Computed values

HSE06 predicts that nickel incorporated on the germanium sublattice (Ni_Ge) in rutile GeO2 (P4_2/mnm, no. 136) (charge -1, spin 1/2, about D2h symmetry, nucleus: Ge with 6 O at 1.81 to 1.92 Å, 3.43 Å from the atom with the most spin, mean of 4 alike) has a nuclear quadrupole coupling constant CQ of ⁷³Ge of 30.9 MHz, an asymmetry parameter η of 0.59, a ∫(ρ↑ − ρ↓) dV over the atom's Voronoi cell of 0.002 electrons, a spin-up minus spin-down s occupation in the atom's PAW sphere of 0.001 electrons, a p-projected spin magnetization within the atom's PAW sphere of 0.001 electrons and a d-projected spin magnetization within the atom's PAW sphere of 0.001 electrons.